Simulation summary

When an H atom (neighbours Ga at 1.67 Å (which has 3 O), In at 2.04 Å (5 O), In at 2.40 Å (5 O); nearest O at 2.52 and 2.59 Å) at an O vacancy holding two H (charge +2; as one H on metal and a hydroxyl; the missing O was bonded to 2 In and 1 Ga; nearest metals Ga at 1.9 Å, In at 2.0 Å, In at 2.3 Å, Ga at 3.3 Å and Zn at 3.6 Å) in amorphous InGaZnO4 (cooled at 3 K/ps) is calculated with r2SCAN (remark: such values missed their lab check, which had only other elements; a learned potential made the glass), the C_Q (e²qQ/h) of ²H is 0.058 MHz and the asymmetry parameter η of the electric field gradient tensor is 0.45. We ran r2SCAN+rVV10 on rearranged OH-terminated amorphous SiO₂ after adsorption of 1.4 HF/nm² (periodic surface cell, 1.45 nm² in area) (remark: a rebuilt layer, which a real surface needn't reach; one patch of a glass that a learned potential made) and found that its mean net atomic charge (Bader) of added F with 1 Si neighbors is -0.87 e and its r(F-Si), average bond length for added F atoms bonded to 1 Si is 1.593 angstrom. We ran r2SCAN on r2SCAN+rVV10 geometries on a free-standing (-111) film of 6 cation layers cut from monoclinic (P21/c) HfO2 (bare, doped with 2 N for O and 1 O vacancy per 44 Å² cell, dopants in the second cation layer) (remark: not checked against measurements) and found that its N dopant formation energy with NH₃ as the source and H₂O as the sink is 3.171 eV per N and its vacuum-level step change ΔΔE_vac (doped minus undoped, dopant side minus opposite side) is 0.33 eV.